Simulation summary

[hybrid DFT (HSE06)] α-Al2O3 (space group R-3c), vacant aluminum site adjacent to a nitrogen-for-oxygen substitution, charge -1, spin 1/2, about C1 symmetry, nucleus: Al with 5 O at 1.82 to 2.02 Å and 1 N at 2.00 Å, 2.0 Å from the atom with the most spin (remark: the isotropic part lacks core polarization): principal ²⁷Al hyperfine coupling of smallest magnitude = -18.7 MHz, intermediate-magnitude principal component of A(²⁷Al) = -22.6 MHz, largest-magnitude principal component of A(²⁷Al) = -23.5 MHz
[hybrid DFT (HSE06)] AlN, vacant nitrogen site adjacent to a carbon-for-nitrogen substitution, charge +3, spin 1/2, about Cs symmetry, nucleus: Al with 4 N at 1.88 to 1.92 Å, 4.82 Å from the atom with the most spin, mean of 2 alike (remark: the isotropic part lacks core polarization): principal ²⁷Al hyperfine coupling of smallest magnitude = 3.32 MHz, intermediate-magnitude principal component of A(²⁷Al) = 3.34 MHz, largest-magnitude principal component of A(²⁷Al) = 8.15 MHz